Simulation summary

compound  space group  case  method  result
Ti3AuIn2  P4/mmm  -1.5% biaxial strain in the (001) plane  rSCAN  mean density of states in a window of roughly ±0.2 eV centred on EF 0.885 states/eV per atom
Ti₂InSi  P4/mmm, tetragonal  using the Ti₂InGa cell parameters  AM05  mean density of states in a window of roughly ±0.2 eV centred on EF 0.638 states/eV per atom; average Fermi velocity 3.181 10⁵ m/s
Al₄RuCo₄Ni  P4/mmm, tetragonal  -  LDA  mean density of states in a window of roughly ±0.2 eV centred on EF 0.798 states/eV per atom; spin polarization ratio near the Fermi energy -36.76 %; largest local spin magnetic moment μ_spin 0.825 Bohr magnetons
LaY2RhPd2Si3  Amm2  -  PBEsol  mean density of states in a window of roughly ±0.2 eV centred on EF 0.441 states/eV per atom